DFT results

Within r²SCAN, YTaAg3Ga3 (P-4m2) (+1.5% biaxial strain in the (110) plane) is found to have a volume of 18.7 Å³/atom.